DFT results

We ran optB88-vdW//rev-vdW-DF2 on the reaction RuCp2* → Ru(Cp)* + (Cp)* on Ru(10-15) precovered with 11.8 H per nm² (A = 1.69 nm²) (remark: the same calculation in rev-vdW-DF2 missed its lab check on clean surfaces' barriers) and found that its ETS − E(gas-phase reactant) is -1.90 eV.